DFT results

Within ωB97M-V//r²SCAN+rVV10, the reaction [CHO2]* + Ru(EtCp)2 → EtCp* + [CHO2]Ru(EtCp) (Ru(EtCp)2 = bis(ethylcyclopentadienyl)ruthenium) at a full inhibitor layer of HCOOH (bound by HCOOH + OH* → CHO2* + H2O; 1.4 per nm²), less one molecule per cell, on methylated amorphous SiO2 with 2.8 Si-CH3/nm² and 1.4 OH/nm² (model of SiOCH) (supercell area of 1.45 nm²) (remark: not checked against measurements; from a constrained structure, not a true saddle; one patch of a glass that a learned potential made; the slab may have a lower form) is found to have a transition-state energy (relative to the separated reactants) of 3.03 eV and an activation barrier (from the adsorbed state) of 3.77 eV.